Computed values

| formula | system | method | remark | change in adsorption energy relative to the clean surface (positive = weaker binding) [eV] |
|---|---|---|---|---|
| MoF5 adsorbed on Mo(110) precovered with 10.7 Si per nm² | 1.12 nm² cell | optB88-vdW//rev-vdW-DF2 | the same calculation in rev-vdW-DF2 missed its lab check on clean surfaces; a ligand has nearly left the adsorbed molecule; an adsorbed state may be short-lived; it may split as it lands | 1.53 |
| Ru(C6H6)(tmm) adsorbed on Ru(0001) precovered with 3.1 tmm per nm² | 1.59 nm² cell, tmm: trimethylenemethane | rev-vdW-DF2 | this method missed its lab check on clean surfaces; it binds differently on the clean surface | 1.20 |
| COOH adsorbed on Ir(111) precovered with 1.2 (EtCp) per nm² | 1.61 nm² cell | RPBE//rev-vdW-DF2 | the same calculation in rev-vdW-DF2 missed its lab check on clean surfaces; the clean surface's cell may differ in width | 0.12 |
| Rh(acac)(cod) adsorbed on Rh(211) precovered with 5.6 Al per nm² | 1.78 nm² cell, acac: acetylacetonate, cod: 1,5-cyclooctadiene | RPBE//rev-vdW-DF2 | the same calculation in rev-vdW-DF2 missed its lab check on clean surfaces; it may split as it lands; the clean surface was searched harder than the layer | -0.24 |